Simulation summary

| Compound | Symmetry | System | Functional | Remark | Result |
|---|---|---|---|---|---|
| Nb1 Ru4 Ta3 | No. 139 | - | MACE-MPA-0 (machine-learned potential) | without LO-TO splitting | top optical phonon 206 cm⁻¹ |
| Al2 Ge2 Mn1 Re1 | No. 115 | - | DFT (PBEsol) | - | density of states within about 0.2 eV of the Fermi level 0.380 states/eV per atom; spin polarisation near the Fermi level -24.34 %; largest spin moment on one atom 2.525 μB |
| cubic calcium zirconium trioxide | - | at 4.5 GPa | DFT (PBEsol) | - | lowest optical phonon at the zone centre (negative if imaginary) -185.7 cm⁻¹ |
| YFe3Sn2 | P-62m | - | DFT (PBE) | - | net moment 0.94 μB per atom |
| scacchite (manganous chloride) | No. 166 | - | mBJ | not the ground state; doubtful | hole mass (harmonic mean over directions) 2.090 m_e |
| Pb2SeTe | R-3m | - | DFT (PBEsol) | - | shear modulus (Hill average) 28.42 GPa; Young's modulus (Hill average) 71.46 GPa; elastic constant C11 85.66 GPa; elastic constant C12 23.84 GPa; elastic constant C13 38.20 GPa |
| Al4 As3 P1 | No. 38 | +3.6% shear strain between [001] and [010] | DFT (PBEsol) | - | lowest optical phonon at the zone centre (negative if imaginary) 70.46 cm⁻¹ |
| Cd1 Hg1 S3 Zn1 | No. 156 | - | PBEsol+D3 | - | computed smallest direct gap 0.442 eV |
| tetragonal LaOCl | P4/nmm | +3% biaxial strain in the (001) plane | HSE06@PBE | - | computed smallest direct gap 6.714 eV |
| InGa3Se3S | P3m1 | +0.8% biaxial strain in the (0001) plane | PBE+D3(BJ) | - | energy relative to the unstrained cell 0.880 meV/atom; mean in-plane stress, positive in tension 0.804 GPa |
| HfCl4 (hafnium(IV) chloride) | No. 13 | -2% uniaxial strain along [001] | GLLB-SC | - | computed smallest direct gap 6.440 eV |
| Ba2AlTaO6 (barium aluminum tantalate) | No. 123 | - | SevenNet-0+D3(BJ) (machine-learned potential) | - | bulk modulus 155 GPa |
| N5 Ti2 Zr3 | No. 12 | -3% biaxial strain in the (100) plane | DFT (PBE) | - | density of states within about 0.2 eV of the Fermi level 0.380 states/eV per atom; energy relative to the unstrained cell 37.41 meV/atom; mean in-plane stress, positive in tension -18.91 GPa |
| Mo1 Pt1 S2 Te2 | No. 156 | - | DFT (PBE) | - | density of states within about 0.2 eV of the Fermi level 0.457 states/eV per atom |
| wurtzite aluminium nitride | - | - | PBEsol+D3 | - | mean electron mass 0.36 electron masses |
| Cd1 Hg1 S1 Se1 | No. 156 | -1% biaxial strain in the (0001) plane | DFT (PBEsol) | - | strain normal to the (0001) plane 0.907 % |